## cubic CaCoGe3 (1 0 0) in Pm-3n, without spin polarization
r2SCAN results
specific surface energy: 0.95 J/m2

## Ca4Pt7Ga6 in Im-3m, (110) surface
r2SCAN results
specific surface energy: 1.25 J/m2

## cubic HfOSe (2 1 1) in P213
r2SCAN results
specific surface energy: 0.94 J/m2

## monoclinic K6Bi2O in C2/c
r2SCAN+rVV10 results
E_f: -0.74 eV atom⁻¹